Calculated properties

an optimally tuned hybrid (PBE-based) gives SrAuO2 (C2/m, no. 12) a tuned short-range Fock exchange fraction α of 23.4 % and a spread Ω of the Wannier function used in the optimal tuning of 1.19 Å².
an optimally tuned hybrid (PBE-based) predicts that double perovskite Ca2AlNbO6 has a tuned short-range Fock exchange fraction α of 26.6 % and a spread Ω of the Wannier function used in the optimal tuning of 1.13 Å².
an optimally tuned hybrid (PBE-based) predicts that BiCdO2Cl (P2_1/m, no. 11) has a tuned short-range Fock exchange fraction α of 20.9 % and a spread Ω of the Wannier function used in the optimal tuning of 1.56 Å².
an optimally tuned hybrid (PBE-based) gives HgIn2O4 (Fd-3m, no. 227) a tuned short-range Fock exchange fraction α of 20.7 % and a spread Ω of the Wannier function used in the optimal tuning of 1.47 Å².
an optimally tuned hybrid (PBE-based) gives CdAlSbTe (R3m, no. 160) a tuned short-range Fock exchange fraction α of 28.8 % and a spread Ω of the Wannier function used in the optimal tuning of 4.02 Å².
an optimally tuned hybrid (PBE-based) gives Mg2Sn2AsP3 (C2, no. 5) a tuned short-range Fock exchange fraction α of 23.5 % and a spread Ω of the Wannier function used in the optimal tuning of 2.91 Å².
an optimally tuned hybrid (PBE-based) gives delafossite copper scandium oxide (R-3m, no. 166) a tuned short-range Fock exchange fraction α of 26.2 % and a spread Ω of the Wannier function used in the optimal tuning of 1.15 Å².
an optimally tuned hybrid (PBE-based) gives α-BaTi(PO4)2 a tuned short-range Fock exchange fraction α of 34.6 % and a spread Ω of the Wannier function used in the optimal tuning of 1.11 Å².
an optimally tuned hybrid (PBE-based) predicts that Ag2HgSiSe4 (I-42m) has a tuned short-range Fock exchange fraction α of 30.8 % and a spread Ω of the Wannier function used in the optimal tuning of 2.37 Å².
an optimally tuned hybrid (PBE-based) gives Ruddlesden-Popper Ba2ZrS4 a tuned short-range Fock exchange fraction α of 29.4 % and a spread Ω of the Wannier function used in the optimal tuning of 2.69 Å².
an optimally tuned hybrid (PBE-based) predicts that Cu2MgSiS4 (I-42m, no. 121) has a tuned short-range Fock exchange fraction α of 25.0 % and a spread Ω of the Wannier function used in the optimal tuning of 3.64 Å².
an optimally tuned hybrid (PBE-based) gives Ca2Ta2O7 (Fd-3m) a tuned short-range Fock exchange fraction α of 31.4 % and a spread Ω of the Wannier function used in the optimal tuning of 1.15 Å².
an optimally tuned hybrid (PBE-based) predicts that CaMg2As2 (P-3m1) has a tuned short-range Fock exchange fraction α of 31.1 % and a spread Ω of the Wannier function used in the optimal tuning of 3.23 Å².
an optimally tuned hybrid (PBE-based) predicts that Ca2ZnN2 (I4/mmm, no. 139) has a tuned short-range Fock exchange fraction α of 16.9 % and a spread Ω of the Wannier function used in the optimal tuning of 2.02 Å².
an optimally tuned hybrid (PBE-based) gives zinc-blende ZnSe (F-43m) a tuned short-range Fock exchange fraction α of 33.6 % and a spread Ω of the Wannier function used in the optimal tuning of 3.02 Å².
an optimally tuned hybrid (PBE-based) predicts that ZnAl2GeN4 (Pmn2_1, no. 31) has a tuned short-range Fock exchange fraction α of 25.1 % and a spread Ω of the Wannier function used in the optimal tuning of 1.63 Å².
an optimally tuned hybrid (PBE-based) gives SrCaLaBiO6 (P2_1, no. 4) a tuned short-range Fock exchange fraction α of 22.6 % and a spread Ω of the Wannier function used in the optimal tuning of 1.68 Å².
an optimally tuned hybrid (PBE-based) gives Ga2GeTe (I-42d) a tuned short-range Fock exchange fraction α of 24.0 % and a spread Ω of the Wannier function used in the optimal tuning of 4.66 Å².
an optimally tuned hybrid (PBE-based) gives Zn2TaN3 (Cmc2_1, no. 36) a tuned short-range Fock exchange fraction α of 19.0 % and a spread Ω of the Wannier function used in the optimal tuning of 1.79 Å².
an optimally tuned hybrid (PBE-based) predicts that Li2PbSiS4 (I-42m, no. 121) has a tuned short-range Fock exchange fraction α of 29.1 % and a spread Ω of the Wannier function used in the optimal tuning of 3.57 Å².
an optimally tuned hybrid (PBE-based) gives Si2Se (Cmcm, no. 63) a tuned short-range Fock exchange fraction α of 33.6 % and a spread Ω of the Wannier function used in the optimal tuning of 2.26 Å².
an optimally tuned hybrid (PBE-based) predicts that RbLa2CuS4 (Cmcm, no. 63) has a tuned short-range Fock exchange fraction α of 33.9 % and a spread Ω of the Wannier function used in the optimal tuning of 2.36 Å².
an optimally tuned hybrid (PBE-based) gives orthorhombic calcium metatantalate a tuned short-range Fock exchange fraction α of 24.7 % and a spread Ω of the Wannier function used in the optimal tuning of 1.10 Å².
an optimally tuned hybrid (PBE-based) gives GeSiO4 (I-4) a tuned short-range Fock exchange fraction α of 35.4 % and a spread Ω of the Wannier function used in the optimal tuning of 1.45 Å².
an optimally tuned hybrid (PBE-based) predicts that AgCuZnSiTe4 (I-4, no. 82) has a tuned short-range Fock exchange fraction α of 31.2 % and a spread Ω of the Wannier function used in the optimal tuning of 3.18 Å².
an optimally tuned hybrid (PBE-based) predicts that trilead tetraoxide (Pbam, no. 55) has a tuned short-range Fock exchange fraction α of 15.6 % and a spread Ω of the Wannier function used in the optimal tuning of 2.27 Å².
an optimally tuned hybrid (PBE-based) predicts that Cu2CdSiSeS3 (Cm) has a tuned short-range Fock exchange fraction α of 26.7 % and a spread Ω of the Wannier function used in the optimal tuning of 0.73 Å².
an optimally tuned hybrid (PBE-based) gives RbMoSbO6 (Ima2) a tuned short-range Fock exchange fraction α of 25.1 % and a spread Ω of the Wannier function used in the optimal tuning of 0.94 Å².
an optimally tuned hybrid (PBE-based) predicts that OsAsP (P2/m) has a tuned short-range Fock exchange fraction α of 8.0 % and a spread Ω of the Wannier function used in the optimal tuning of 2.59 Å².
an optimally tuned hybrid (PBE-based) gives Bi4Te5S (Cm, no. 8) a tuned short-range Fock exchange fraction α of 20.9 % and a spread Ω of the Wannier function used in the optimal tuning of 5.33 Å².
an optimally tuned hybrid (PBE-based) predicts that strontium selenate (P2_1/c, no. 14) has a tuned short-range Fock exchange fraction α of 31.3 % and a spread Ω of the Wannier function used in the optimal tuning of 1.71 Å².
an optimally tuned hybrid (PBE-based) predicts that Cu2MgSiTe3S (Cm, no. 8) has a tuned short-range Fock exchange fraction α of 32.6 % and a spread Ω of the Wannier function used in the optimal tuning of 3.08 Å².